Simulation summary

When the reaction NiCp(NO)(g) + 1/2 (CH3)3CNH2(g) → Ni(s) + 9/4 C2H4(g) + 3/2 HCN(g) + CO(g) is calculated with r2SCAN+rVV10//rev-vdW-DF2 (remark: this method missed its lab check, putting depositions too far uphill), the reaction energy (electronic) is 2.48 eV, the reaction Gibbs energy at 200 °C with all gaseous species at partial pressures of 1 bar is -0.40 eV, the reaction Gibbs energy at 300 °C with all gaseous species at partial pressures of 1 bar is -0.94 eV and the reaction Gibbs energy at 400 °C with all gaseous species at partial pressures of 1 bar is -1.47 eV. When the intermediate in the aqueous cleavage of the Si-O bond of Si(OH)2F-OH by HO2⁻ (keeping its O-O bond) (3 further explicit waters, etchant at 1 mol/L, associative path; at this point: adduct) is calculated with B3LYP-D4/C-PCM, the interatomic distance r(Si-O) for the bond to the departing group is 1.680 angstrom. We ran harmonic transition-state theory on rev-vdW-DF2 on the reaction MoO2(acac)2* → MoO2(acac)* + acac* on Mo(321) precovered with 5.4 CO per nm² (1.67 nm² cell, acac: acetylacetonate) (remark: this method missed its lab check on clean surfaces' barriers; the surface itself rearranges; the layer rearranges into a higher form than its reference, and a lower one may exist; DFT didn't follow the whole path; may be too fast, as any rise to the separated fragments isn't counted) and found that its log10(k$_{f}$/s⁻¹) at 200 °C is 4.5, its log10(k$_{f}$/s⁻¹) at 300 °C is 6.0, its log10(k$_{f}$/s⁻¹) at 400 °C is 7.1 and its log10(s$_{r}$) at 300 °C, with s$_{r}$ the reactive sticking coefficient without blocking by the layer is 0.0. We ran B3LYP-D4/C-PCM on the second transition state in the aqueous oxidation of the Ga-N bond of GaCl2(H2O)-NH2 (a cluster model of GaN) by Br2 (3 further explicit waters, etchant at 1 mol/L, multistep oxidation; at this point: Br-Br breaks) (remark: the vibrations don't confirm a saddle) and found that its interatomic distance r(Ga-N) for the bond to the departing group is 2.004 angstrom and its abs(ν$_{imag}$) is 27 1/cm. We ran r2SCAN+rVV10 on the band of the antisymmetric deformation of CH3 bonded to Si (6 modes per cell) at the reacting site before the step Cl* + SiMe3* → SiMe3Cl (earlier: SiMe3Cl dissociates at its bond to Cl) on Ir(111) (clean) (1.0 nm² cell) (remark: such values missed their lab check in r2SCAN+rVV10) and found that its intensity-weighted ⟨ν̃_harm⟩ is 1429 1/cm and its harmonic wavenumber after deuteration (H → D) is 1031 1/cm. When Hf$_{Al}$–Ti$_{Al}$ in 2H-AlN (charge +1, spin 1/2, about Cs symmetry, nucleus: Hf with 5 N at 2.01 to 2.90 Å, part of the defect, 3.15 Å from the atom with the most spin) is calculated with DD-PBE0 on HSE06 geometries (remark: hardly checked against measurements for such a metal; the isotropic part lacks core polarization), the isotropic component of the ¹⁷⁷Hf hyperfine tensor is -4.53 MHz and the ¹⁷⁷Hf dipolar HFC A$_{dip}$ (A∥ = A$_{iso}$ + 2A_dip) is 1.59 MHz. We ran HSE06//r2SCAN+rVV10 on the 4H-SiC(000$\bar{1}$) surface with every top-layer C capped by one H, after 1.0 H per nm² are exchanged for Cl (0.98 nm² cell) (remark: on the hexagonally stacked one of this polytype's two terraces; r2SCAN+rVV10 missed its lab check on level shifts) and found that its change in vacuum level on surface modification, aligned to the potential in the slab interior is 0.47 eV. When In$_{Hf}$–Ta$_{Hf}$ in baddeleyite-type HfO$_{2}$ (in its lowest form at each charge) is calculated with HSE06 hybrid DFT (remark: not checked against measurements), the relaxation volume in charge state 0 is -0.9 Å^3, the biaxial strain coefficient of the formation energy, (001) plane, tensile strain positive, charge state q = 0 is 35 meV/% and the strain derivative of the defect formation energy under uniaxial tension along [100], charge state 0 is 8 meV/%.